Computed values

formula & space group & functional & result \\
\hline
orthorhombic PdCaSr$_{2}$ & Pnma, no. 62 & DFT-r2SCAN & elastic constant (C11) 47.4 GPa; elastic constant (C12) 16.1 GPa; elastic constant (C13) 17.2 GPa; elastic constant (C22) 32.8 GPa; elastic constant (C23) 11.6 GPa; elastic constant (C33) 40.5 GPa \\
tetragonal Zn$_{3}$Zr$_{2}$Ca & P4/mmm, no. 123 & DFT-r2SCAN & elastic constant (C11) 111 GPa; elastic constant (C12) 64.7 GPa; elastic constant (C13) 58.4 GPa; elastic constant (C33) 120 GPa; elastic constant (C44) 51.3 GPa; elastic constant (C66) 68.2 GPa \\